Simulation summary

Crystal, Space group, Case, Theory, Remark, Result
CdAgCuSiSe2Te2, "Aem2, #39", -, r²SCAN+D3(BJ), doubtful: it includes the strain energy of another functional's geometry, E_form -0.28 eV/atom
C7H6N4Te3, "P-1, #2", -, r²SCAN+D3(BJ), -, atomic volume 14.6 Å³/atom
C6H3F5O3Se, P-1, at 1 GPa, r²SCAN+D3(BJ), -, wavenumber of the lowest-lying optical phonon at the Brillouin zone centre (negative if imaginary) 18.40 cm^-1
TiMnSb2, "P-3m1, #164", -, HSE06, -, wavenumber of the lowest-lying optical phonon at the Brillouin zone centre (negative if imaginary) 125.3 cm^-1
C10H6Br2N4, "P-1, #2", -, BEEF-vdW, -, calculated direct band gap 1.806 eV
Al3PtCo4, "P4mm, #99", -, PBEsol, -, E_form -0.31 eV/atom
LiAlSe2, Pmm2, -, PET-MAD-S 1.6 (machine-learned potential), -, atomic volume 22.9 Å³/atom
BiMgRbCl6, "P312, #149", -, WC, -, calculated bandgap 3.90 eV
TiNi2, Fd-3m, -, vdW-DF-C09, -, electronic DOS in a window of about ±0.2 eV centered on the Fermi energy 1.284 states/eV per atom
GaCuBeS3, "Cc, #9", -, r²SCAN, -, density 3.854 g/cm3; mean NN distance 2.158 Å; unit-cell edge length a 6.317 Å; unit-cell edge length b 10.93 Å; c-axis length 6.317 Å; β angle of the conventional unit cell 109.5 °
Fe4VSc3, "R-3m, #166", -, r²SCAN, doubtful, density 5.382 g/cm3; mean NN distance 2.579 Å; unit-cell edge length a 4.516 Å; c-axis length 21.44 Å; average Fe-site bond length (14 nearest neighbors) 2.926 Å
HZO, "Pm, #6", -, HSEsol, -, elastic Debye temperature θD 515.7 K